Formula & System & Method & Remark & Initial-state chemical shift of the In 1s binding energy from its mean in the defect-free film [eV] & Initial-state chemical shift of the In 1s XPS binding energy from the same atom's defect-free value [eV] \\
\hline
amorphous InGaZnO4 (a-InGaZnO4) & In atom (bonded to 5 O; 3.41 Å from the defect) at interstitial H (charge -1; as a hydroxyl; nearest metals Ga at 2.5 Å, In at 2.6 Å, Zn at 2.8 Å, Zn at 2.9 Å and In at 3.1 Å) & r2SCAN & not checked against measurements; a learned potential made the glass; it may ionize in a larger cell; metals trap two of the electrons, and in HSE06 such forms are almost never as stable as charge +1; without the cell's charged background, about 0.2 eV higher per unit of positive charge; with the core hole its sign may differ & 0.07 & 0.03 \\